Calculated properties

crystal  space group  system  method  remark  result
MgZnO$_2$ (Pmc21) with 6.25% of the O sites occupied by Cl (2.6×10²¹ cm⁻³)  -  ordered alloy, periodic array of neutral dopants, site beside 2 Mg and 2 Zn, at the undoped r2SCAN lattice, site symmetry m, no spin-orbit coupling  r2SCAN  not checked against measurements; another form is close in energy, and other methods may prefer it  rigid-band E$_F$ − E$_{CBM}$ of the pure host at equal electron concentration 1.563 eV; D(E$_F$) for rigid bands of the pure host at matched electron density 3.4e+21 per eV per cm³
boron adatom on tungsten (100)  -  -  transition-state theory on PBEsol with r2SCAN+rVV10's prefactor  the same calculation in r2SCAN+rVV10 missed its lab check on barriers  rate constant k$_{hop}$(25 °C) per path, easiest direction 2.3e-23 s⁻¹; rate constant k$_{hop}$(100 °C) per path, easiest direction 3.7e-16 s⁻¹; rate constant k$_{hop}$(250 °C) per path, easiest direction 6e-08 s⁻¹; rate constant k$_{hop}$(400 °C) per path, easiest direction 0.0022 s⁻¹
a-As$_2$Se$_3$  -  reaction As-Se + HCl → As-Cl + H-Se of one molecule with one As-Se bond, at one 2.4 Å bond picked as typical, with the attacked As bonded to 3 Se, and the leaving Se to 1 Se and 1 As at an angle of 97° to the bond  r2SCAN on r2SCAN+rVV10 geometries  the same calculation in r2SCAN+rVV10 missed its lab check on reaction energies; a learned potential made the glass; includes a lasting rearrangement of the glass  energy of reaction from the separated gas molecule and glass, negative when energetically favored 0.58 eV
clean ($\bar{1}$11)-oriented monoclinic HfO$_2$ surface  -  surface Hf atom (bonded to 6 O, and to N of the adsorbate; 0.8 Å below the adsorbate-free surface's top heavy atom) beside the adsorbed product of the step SiH2(NEt2)2 → SiH2(NEt2)* + NEt2*, coverage 0.76 per nm²  PBEsol ΔSCF on r2SCAN+rVV10 geometries  its lab check passed, but had no case like this; its calibration, in a metal, may not carry over; the product may have lower forms; less sure for a transition metal in a compound  Hf 4f7/2 BE (vs. E$_{vac}$ of the adsorbate-free surface, one-point calibration to experiment) 20.90 eV
Ge  Fd$\bar{3}$m  indium on the germanium site at the undissociated screw dislocation, Burgers vector 1/2⟨110⟩, line along ⟨110⟩, core structure: glide set, reconstructed with a double period, one defect per 16.1 Å of line  r2SCAN  -  shortest interatomic distance from In in the bulk crystal (charge state -1) 2.56 Å; Lowdin charge of In, bulk defect in charge state -1 0.05 e
parallel two-layer GaS with the top layer sliding from BccB to CaaC over an AbbA bottom layer  -  under a vertical pressure of 8 GPa, sites lettered from the bottom, anions in capitals  r2SCAN+rVV10  not checked against measurements  lattice const. (fixed to the 1L value) 3.576 Å; change in the electrostatic potential step (top vacuum minus bottom vacuum) 74.4 mV; reversible 2D polarisation P$_⊥$ (half the absolute change in perpendicular dipole moment per unit area) 0.329 pC/m; E$_{barrier}$ for interlayer sliding 70.02 meV per unit cell; areal sliding energy barrier 6.321 meV/Å^2; C11 component of the monolayer's 2D stiffness tensor 97.3 N/m
hexagonal La$_2$O$_3$  P$\bar{3}$m1  Zr dopant on a La site adjacent to an Y dopant on a La site, charge 0, spin 1/2, about Cs symmetry, nucleus: La with 7 O at 2.39 to 2.79 Å, 3.5 Å from the atom with the most spin, mean of 2 alike  r2SCAN on HSE06 geometries  this charge is never the stable one; the isotropic part lacks core polarization  ¹³⁹La Fermi contact hyperfine coupling -1.80 MHz; ¹³⁹La dipolar hyperfine term A$_{dip}$ (A∥ = A$_{iso}$ + 2A_dip) 3.83 MHz
a-GaZnO (Ga:Zn = 5:1)  -  Ga atom (bonded to 4 O; 3.43 Å from the defect) at an O vacancy holding one H (charge -1; as H on metal; the missing O was bonded to 2 Ga and 1 Zn; nearest metals Ga at 1.6 Å, Ga at 1.6 Å, Zn at 2.3 Å, Ga at 2.9 Å and Ga at 3.1 Å)  r2SCAN  not checked against measurements; a learned potential made the glass; metals trap two of the electrons; without the cell's charged background, about 0.2 eV higher per unit of positive charge; with the core hole its sign may differ  Ga 1s binding energy shift in the initial-state approximation, relative to the Ga mean in the pristine film -0.29 eV; initial-state Ga 1s core-level shift (CLS) from the same atom's binding energy in the pristine structure -0.01 eV
the reaction hfac* + H2O* → Hhfac* + OH* on Rh(100)  -  Hhfac: hexafluoroacetylacetone (enol), hfac: hexafluoroacetylacetonate  harmonic transition-state theory on rev-vdW-DF2  this method missed its lab check on barriers  log10 k$_b$ (s⁻¹ per site, unit coverages) at 300 °C 10.0
TiSi  Pnma  cleavage fracture on (100) planes, FeB-type structure, axes b < c < a, cut between atomic planes 0.96 Å apart, with Ti outermost on both sides  RPBE on rescaled r2SCAN geometries  not checked against measurements  ideal work of separation to form two surfaces relaxed with (1×1) periodicity 4.29 J m⁻²; unrelaxed cleavage energy (total for both faces) 4.88 J m⁻²; maximum traction under rigid separation (estimated at the r2SCAN peak-traction opening) 27.9 GPa
a Ga vacancy near the interface of pseudomorphic Al0.25Ga0.75N on GaN(0001)  -  1.0 Å into the Al0.25Ga0.75N from interface 2, the N face, (000-1), of GaN against Al0.25Ga0.75N, at a site bonded to 4 N  r2SCAN  one site in one model; a metastable level in HSE06; the defect moves or rebonds away from this site; not converged with the cell's size; the same calculation in HSE06 missed its lab check  E$_t$ − E$_v$ (+3/+2), GaN 0.41 eV
m-ZrO$_2$  -  Se dopant on an O site, on the O site with 4 Zr neighbours at a mean 2.21 Å, net spin 0 μB at charge +6 and 1 μB at charge +5, in a metastable form at charge +6  r2SCAN  it has rearranged away from the named sites; one charge is never the lowest (negative U); an unsure charge correction; one vibration describes it poorly; from an extrapolated curve; such values missed their lab check  S (q = +6, from the q = +5 geometry) 66
single Sb atom adsorbed on 4H-SiC(0001) whose top-layer Si atoms each carry one H  -  -  r2SCAN+rVV10  this method missed its lab check on barriers; it may desorb before it hops; it has partly or wholly broken a bond of the surface  activation energy for adatom hopping along the easiest direction 1.684 eV
rutile SnO$_2$, clean (110) surface  -  ordered monolayer of the carboxylic acid C9H18O2 (R-COOH → RCOO* + H*, R = octyl, H* on a surface anion), 3.11 molecules per nm², 2 per cell  rev-vdW-DF2  this kind of calculation missed its lab check; sensitive to the slab's thickness  height of the monolayer's topmost atom above that of the uncoated surface, excluding hydrogen atoms 7.5 Å
[Cd(CH$_2$N$_5$)(OH)(H$_2$O)$_4$] in aqueous solution  -  distorted octahedral, singlet, ligand bound by 1 ring N; ligand, in any protonation state: 5-aminotetrazolate  ωB97M-V/SMD//B3LYP-D4 with no outer waters  -  orbital energy of the HOMO -8.945 eV; orbital energy of the possibly diffuse LUMO 0.557 eV; continuum solvation energy -206.3 kJ/mol; molecular electric dipole moment 13.06 D
reaction Ru(EtCp)* → Ru(cyclo[C(CH2CH2)CHCHCHCH])* + H* on Al/Ru-terminated RuAl(110)  -  -  rev-vdW-DF2  this method puts whole depositions too far uphill  ΔE$_r$ (each adsorbed species calculated separately) 0.04 eV
surface Co(CH$_2$CHCH$_2$)(CO)$_3$ splitting into Co(CO)$_3$ and CH$_2$CHCH$_2$, all adsorbed, on Co/Si-terminated CoSi(100) precovered with 2.6 CH$_2$CHCH$_2$ per nm²  -  1.56 nm² cell  RPBE//rev-vdW-DF2  -  ΔE$_{TS}$ relative to the clean surface (gas-phase reference for both) 1.37 eV
reaction TaI5(g) + NH3(g) → TaN(s) + 3/2 H2(g) + 5/2 I2(g)  -  -  rev-vdW-DF2  this method missed its lab check, putting depositions too far uphill  electronic contribution to the reaction energy 1.62 eV; reaction free energy ΔG(T = 200 °C, p$_i$ = 1 bar for each gas) 0.27 eV; reaction free energy ΔG(T = 300 °C, p$_i$ = 1 bar for each gas) 0.06 eV; reaction free energy ΔG(T = 400 °C, p$_i$ = 1 bar for each gas) -0.14 eV
gaseous CoCp(SMe2)  -  name: (cyclopentadienyl)(dimethyl sulfide)cobalt  ωB97X-D3(BJ)  -  min. Co-C distance (centre to ligand) 2.121 Å; longest Co(center)–C(ligand) distance 2.212 Å; Co-S internuclear distance 2.219 Å; Cp(centroid)–Co–S angle 144 °
low quartz (SiO$_2$)  -  Hf dopant on a Si site adjacent to a Hf dopant on a Si site, in its lowest form at each charge  r2SCAN  the pair may not be bound; not checked against measurements  relaxation volume in charge state 0 39.8 Å^3; slope of the defect formation energy versus biaxial strain in the (001) plane (tensile positive) for charge state 0 -175 meV/%; strain derivative of the defect formation energy for uniaxial stress along [100] (tensile strain positive), charge state 0, minimum over defect orientations -113 meV/%; maximum ∂E$_{form}$/∂ε over orientations, uniaxial tension along [100] with lateral relaxation, charge state 0 -44 meV/%
O interstitial defect in amorphous InGaZnO$_4$  -  charge -2, as an oxide ion, with O bonded to Zn at 1.90 Å, Ga at 1.91 Å, Ga at 1.97 Å  r2SCAN  a learned potential made the glass  highest harmonic frequency from a partial Hessian of the defect atoms only 600 1/cm
reaction NiCp2* → Ni(cyclo[CCHCHCHCH])(Cp)* + H* on Al-terminated Ni2Al3(10-11)  -  -  rev-vdW-DF2  this method missed its lab check  E$_a$ from the adsorbed reactant 1.35 eV; transition-state energy relative to the gas-phase reactant -0.55 eV
Pb(C$_3$H$_4$N$_2$)$_2$(H$_2$O)$_2$²⁺ (aq)  -  seesaw, singlet, ligand bound by 2 ring N, protonated at ring N ×2; ligand, in any protonation state: imidazole  B3LYP-D4/C-PCM with 12 explicit outer waters  -  avg. d(Pb–N_ring) 2.445 Å; average Pb–OH₂ bond length 2.583 Å; number of hydrogen bonds accepted from the solute by outer-shell water molecules 6; H-bond count with outer waters (solute as acceptor) 2
ordered Hf$_{0.5}$Zr$_{0.5}$O$_2$  Pc  Y dopant on a Zr site adjacent to a Sc dopant on a Hf site, polar orthorhombic phase, Hf and Zr in alternate (001) planes, charge -1, spin 1/2, about C1 symmetry, nucleus: Zr with 7 O at 1.99 to 2.27 Å, 3.13 Å from the atom with the most spin  HSE06  this charge is never the stable one; the isotropic part lacks core polarization  ⁹¹Zr anisotropic hyperfine coupling constant b (A∥ = a + 2b) -0.17 MHz